r2SCAN+rVV10 predicts that RuO₄ on the bare rhodium (111) surface (not dissociated, surface concentration 1.01E14 cm-2) (remark: partly dissociated, with a bond stretched by over 18%; at best metastable, as a reacted form is lower in r2SCAN+rVV10) has a d_min(Ru_ads-Rh_surf) of 2.40 Å, a d_min(O_ads-Rh_surf) of 2.02 Å and a largest change in d(Ru–O) from the free to the adsorbed molecule of 0.372 Å.